Simulation summary

N$_2$H$_4$* + O* → NH$_2$NH* + OH* step on the (10$\bar{1}$5) surface of Ru by harmonic transition-state theory on rev-vdW-DF2 (remark: this method missed its lab check on barriers; the barrier may be too low, as DFT didn't follow the whole path) → log10 of the forward rate constant in s⁻¹ (200 °C, per site at unit coverages) 6.3, log10 of the forward rate constant in s⁻¹ (300 °C, per site at unit coverages) 7.3, log10 of the forward rate constant in s⁻¹ (400 °C, per site at unit coverages) 8.1, log10 of the backward rate constant in s⁻¹ (300 °C, per site at unit coverages) 6.0
the reaction SiHF2* → SiF2* + H* on Mo(110) by harmonic transition-state theory on RPBE//rev-vdW-DF2 → log10 of the forward rate constant in s⁻¹ (200 °C) 12.6, log10 of the forward rate constant in s⁻¹ (300 °C) 12.8, log10 of the forward rate constant in s⁻¹ (400 °C) 12.8, log10 of the backward rate constant in s⁻¹ (300 °C, per site at unit coverages) 11.5